Computed values

formula & space group & method & remark & result \\
\hline
rubidium thallium selenide (RbTlSe) & No. 11 & r²SCAN with spin–orbit coupling & - & r2SCAN-calculated gap including spin-orbit effects 1.52 eV \\
barium indium gallium germanide (BaIn$_2$GaGe) & No. 44 & r²SCAN & metallic, and in good metals electrons carry most of the heat & Pugh ratio (K/G) 2.33; longitudinal speed of sound 3.39 km s⁻¹; v$_t$ 1.77 km s⁻¹; average acoustic velocity 1.98 km s⁻¹; Debye temperature (Θ$_D$) 197 K; theoretical minimum κ$_L$ 0.43 W/(m K) \\
Sr$_2$RhAg intermetallic & No. 123 & r²SCAN & - & per-atom electron population of the occupied Rh(4d) states 9.0; band center ε_4d − E$_F$ of occupied Rh states -1.50 eV; per-atom electron population of the occupied Ag(4d) states 9.9; band center ε_4d − E$_F$ of occupied Ag states -4.98 eV \\
Tb$_3$Si$_2$O$_6$Cl$_5$ & No. 12 & r²SCAN & - & average net Bader charge per Tb atom 2.23 e; average net Bader charge per Si atom 3.34 e; average net Bader charge per O atom -1.61 e; average net Bader charge per Cl atom -0.74 e \\
Zr$_4$MnRh$_3$ intermetallic & No. 123 & r²SCAN & - & G 41.6 GPa; elastic modulus (E) 114 GPa; Poisson's ratio (μ) 0.37; mass per unit volume 8.45 g/cm^3; modulus of hydrostatic compression 140 GPa; A$_U$ 0.35 \\
V11Ga & Immm & r²SCAN & - & shortest V–V bond length 2.54 Å; closest V–Ga contact distance 2.66 Å \\
cesium thallium iron chloride (CsTlFe$_2$Cl$_6$) & No. 15 & r²SCAN+U+rVV10 & - & electric field gradient V$_{zz}$ at Fe 17.9 ×10²¹ V/m²; EFG asymmetry parameter η at the Fe site 0.26 \\
cesium zinc fluoride (Cs$_4$Zn$_3$F$_{10}$) & No. 64 & r²SCAN with spin–orbit coupling & - & valence-band spin splitting 0.00 meV; valence-band spin-splitting coefficient α 0.00 eV Å; conduction band spin-splitting energy 0.00 meV; k-linear conduction-band spin-splitting coefficient 0.00 eV Å \\